Calculated properties

The Ag_Cu–F_Cu defect pair in copper (No. 225) (108-site supercell, pair separation 3.02 Å, lattice-site separation 3.57 Å, 4 common host neighbors) was studied in DFT-r2SCAN (remark: this method missed its lab check on indium's pairs in Cu and Ag), where its pair binding energy (positive when binding is favorable) equals 0.038 eV.
one Mn atom on free-standing pristine monolayer 1T-ZrS2 was studied in rev-vdW-DF2 on r²SCAN+rVV10 geometries (remark: the same calculation in r2SCAN+rVV10 missed its lab check; may not be converged), where its maximum binding energy over all sites, relative to the free atom (positive = bound) equals 2.95 eV and its energy at the penetration transition state, referenced to the free atom equals -0.40 eV.
one Pd atom on free-standing monolayer 1H-NbS2 with one S vacancy in the upper face was studied in RPBE on rev-vdW-DF2 geometries (remark: the same calculation in r2SCAN+rVV10 missed its lab check), where its maximum binding energy over all sites, relative to the free atom (positive = bound) equals 2.74 eV, its energy at the penetration transition state, referenced to the free atom equals -0.85 eV, its energy change from an adatom on the pristine sheet to the most stable site equals -0.29 eV and its energy of the penetration transition state referenced to the adatom on the pristine sheet equals 1.60 eV.
one strontium atom on free-standing monolayer 1H-MoS2 with a vacancy of one molybdenum and all its six sulfur neighbours was studied in rev-vdW-DF2 on r²SCAN+rVV10 geometries (remark: the same calculation in r2SCAN+rVV10 missed its lab check; the empty opening is metastable), where its maximum binding energy over all sites, relative to the free atom (positive = bound) equals 5.18 eV, its energy at the penetration transition state, referenced to the free atom equals -4.16 eV, its energy change from an adatom on the pristine sheet to the most stable site equals -3.99 eV and its energy of the penetration transition state referenced to the adatom on the pristine sheet equals -2.97 eV.
one Ru atom on free-standing monolayer h-BN with a divacancy was studied in HSE06+rVV10 on r²SCAN+rVV10 geometries (remark: the same calculation in r2SCAN+rVV10 missed its lab check), where its maximum binding energy over all sites, relative to the free atom (positive = bound) equals 8.15 eV and its energy change from an adatom on the pristine sheet to the most stable site equals -7.34 eV.
Within RPBE on rescaled r²SCAN geometries, the C-O pair, with C interstitial and O substituting off-center for Ir, in iridium (No. 225) (periodic simulation cell of 108 sites) (remark: not checked against measurements; may include binding to the vacancy beside O; the interaction reaches far, so further shells and periodic images may matter) is found to have a binding energy Eb in the most energetically favorable arrangement identified (positive values indicate attraction) of 1.088 eV.
Mo adatom on a free-standing 1H-MoTe2 monolayer with a V_Te2 column vacancy (top and bottom Te of the same column missing) was studied in RPBE on r²SCAN+rVV10 geometries (remark: the same calculation in r2SCAN+rVV10 missed its lab check), where its maximum binding energy over all sites, relative to the free atom (positive = bound) equals 4.01 eV and its energy change from an adatom on the pristine sheet to the most stable site equals -3.43 eV.
one Ti atom on free-standing monolayer 1H-MoS2 with one Mo vacancy was studied in r²SCAN+rVV10 (remark: this method missed its lab check), where its maximum binding energy over all sites, relative to the free atom (positive = bound) equals 12.65 eV, its E_f at the lowest-energy site (μ_Ti = bulk Ti) equals -7.77 eV and its energy change from an adatom on the pristine sheet to the most stable site equals -10.20 eV.
one Ag atom on free-standing 1L 1H-MoS2 with a 21.8°-misoriented 5-7 tilt boundary with Mo-Mo bonds was studied in rev-vdW-DF2 on r²SCAN+rVV10 geometries (remark: the same calculation in r2SCAN+rVV10 missed its lab check), where its maximum binding energy over all sites, relative to the free atom (positive = bound) equals 2.08 eV, its energy at the penetration transition state, referenced to the free atom equals 0.56 eV, its energy change from an adatom on the pristine sheet to the most stable site equals -1.37 eV and its energy of the penetration transition state referenced to the adatom on the pristine sheet equals 1.27 eV.
Within r²SCAN+rVV10, a single Y adatom on free-standing monolayer h-BN with a six-atom ring vacancy (remark: this method missed its lab check) is found to have a maximum binding energy over all sites, relative to the free atom (positive = bound) of 8.52 eV, an E_f at the lowest-energy site (μ_Y = bulk Y) of -4.19 eV and an energy change from an adatom on the pristine sheet to the most stable site of -7.91 eV.
Within r²SCAN+rVV10, a single Co atom on unsupported graphene with a 5-7-7-5 Stone-Wales defect (remark: this method missed its lab check) is found to have a maximum binding energy over all sites, relative to the free atom (positive = bound) of 1.29 eV, an energy at the penetration transition state, referenced to the free atom of 1.19 eV, an E_f at the lowest-energy site (μ_Co = bulk Co) of 3.61 eV, a saddle-point energy for Co permeation through the sheet, relative to bulk Co of 6.08 eV, an energy change from an adatom on the pristine sheet to the most stable site of -0.46 eV and an energy of the penetration transition state referenced to the adatom on the pristine sheet of 2.01 eV.
The Ti-Ti pair (Ti on Ru's site) in Ru (P63/mmc) (96-site supercell, 2.81 Å apart, on lattice sites 2.65 Å apart, sharing 4 host neighbours) was studied in RPBE on rescaled r²SCAN geometries (remark: the same calculation in r2SCAN missed its lab check on indium's pairs in Cu and Ag), where its pair binding energy (positive when binding is favorable) equals -0.246 eV.
Ru adatom on a free-standing 1H-TaS2 monolayer with a V_S2 column vacancy (top and bottom S of the same column missing) was studied in RPBE on rev-vdW-DF2 geometries (remark: the same calculation in r2SCAN+rVV10 missed its lab check), where its maximum binding energy over all sites, relative to the free atom (positive = bound) equals 6.07 eV, its energy at the penetration transition state, referenced to the free atom equals -3.78 eV, its energy change from an adatom on the pristine sheet to the most stable site equals -1.97 eV and its energy of the penetration transition state referenced to the adatom on the pristine sheet equals 0.32 eV.
Within rev-vdW-DF2 on r²SCAN+rVV10 geometries, isolated platinum atom on a free-standing hexagonal BN monolayer with a quadruple vacancy, formed by removing one N atom and the three atoms bonded to it (remark: the same calculation in r2SCAN+rVV10 missed its lab check) is found to have a maximum binding energy over all sites, relative to the free atom (positive = bound) of 6.61 eV and an energy change from an adatom on the pristine sheet to the most stable site of -4.82 eV.
a lone Sb atom on free-standing graphene with a V3 trivacancy was studied in HSE06+rVV10 on r²SCAN+rVV10 geometries (remark: the same calculation in r2SCAN+rVV10 missed its lab check), where its maximum binding energy over all sites, relative to the free atom (positive = bound) equals 5.45 eV, its energy at the penetration transition state, referenced to the free atom equals -3.84 eV, its energy change from an adatom on the pristine sheet to the most stable site equals -5.26 eV and its energy of the penetration transition state referenced to the adatom on the pristine sheet equals -3.65 eV.
The Si-H pair (Si on Al's site and interstitial H) in Al (Fm-3m) (108-site supercell, 2.25 Å apart, sharing 4 host neighbours, H beside 5 Al) was studied in RPBE on rescaled r²SCAN geometries (remark: not checked against measurements; takes r2SCAN's k-mesh correction, which is too large for this functional), where its pair binding energy (positive when binding is favorable) equals -0.161 eV.
Within rev-vdW-DF2 on r²SCAN+rVV10 geometries, one K atom on free-standing pristine monolayer 1T-PtSe2 (remark: the same calculation in r2SCAN+rVV10 missed its lab check) is found to have a maximum binding energy over all sites, relative to the free atom (positive = bound) of 1.79 eV.
Within r²SCAN+rVV10, one Mo atom on free-standing pristine monolayer GaSe (remark: this method missed its lab check) is found to have a maximum binding energy over all sites, relative to the free atom (positive = bound) of 2.86 eV and an E_f at the lowest-energy site (μ_Mo = bulk Mo) of 3.13 eV.
one Ca atom on free-standing graphene with a single C vacancy was studied in RPBE on r²SCAN+rVV10 geometries (remark: the same calculation in r2SCAN+rVV10 missed its lab check), where its maximum binding energy over all sites, relative to the free atom (positive = bound) equals 3.15 eV, its energy at the penetration transition state, referenced to the free atom equals 2.76 eV, its energy change from an adatom on the pristine sheet to the most stable site equals -2.79 eV and its energy of the penetration transition state referenced to the adatom on the pristine sheet equals 3.11 eV.
one Ti atom on free-standing monolayer 1H-MoSe2 with two neighbouring empty Se columns was studied in HSE06+rVV10 on r²SCAN+rVV10 geometries (remark: the same calculation in r2SCAN+rVV10 missed its lab check), where its maximum binding energy over all sites, relative to the free atom (positive = bound) equals 5.36 eV, its energy at the penetration transition state, referenced to the free atom equals -4.70 eV, its energy change from an adatom on the pristine sheet to the most stable site equals -3.50 eV and its energy of the penetration transition state referenced to the adatom on the pristine sheet equals -2.84 eV.
single Ir adatom on a free-standing h-BN monolayer containing a divacancy was studied in HSE06+rVV10 on r²SCAN+rVV10 geometries (remark: the same calculation in r2SCAN+rVV10 missed its lab check), where its maximum binding energy over all sites, relative to the free atom (positive = bound) equals 9.24 eV, its energy at the penetration transition state, referenced to the free atom equals -8.66 eV, its energy change from an adatom on the pristine sheet to the most stable site equals -8.34 eV and its energy of the penetration transition state referenced to the adatom on the pristine sheet equals -7.76 eV.
Within RPBE on r²SCAN+rVV10 geometries, one Bi atom on substrate-free graphene with a hexagonal six-atom vacancy whose 6 undercoordinated edge atoms are exchanged for N (remark: the same calculation in r2SCAN+rVV10 missed its lab check) is found to have a maximum binding energy over all sites, relative to the free atom (positive = bound) of 3.39 eV and an energy change from an adatom on the pristine sheet to the most stable site of -3.50 eV.
a lone cobalt (Co) atom on free-standing monolayer hexagonal BN with a single B vacancy whose 3 surrounding atoms are O-substituted was studied in RPBE on r²SCAN+rVV10 geometries (remark: the same calculation in r2SCAN+rVV10 missed its lab check), where its maximum binding energy over all sites, relative to the free atom (positive = bound) equals -0.02 eV, its energy at the penetration transition state, referenced to the free atom equals 1.46 eV, its energy change from an adatom on the pristine sheet to the most stable site equals 0.02 eV and its energy of the penetration transition state referenced to the adatom on the pristine sheet equals 1.47 eV.
Within RPBE on r²SCAN+rVV10 geometries, Cr adatom on free-standing single-layer 1H-MoS2 containing three empty S columns about one ring (remark: the same calculation in r2SCAN+rVV10 missed its lab check) is found to have a maximum binding energy over all sites, relative to the free atom (positive = bound) of 2.93 eV, an energy at the penetration transition state, referenced to the free atom of -1.64 eV, an energy change from an adatom on the pristine sheet to the most stable site of -2.10 eV and an energy of the penetration transition state referenced to the adatom on the pristine sheet of -0.81 eV.